Calculated properties

* PtSbS (P213): r2SCAN+rVV10 field gradient Vzz at Sb 29.32 10²¹ V/m², asymmetry η of the gradient at Sb 0.00, frequency of ¹²¹Sb's highest NQR line 115.5 MHz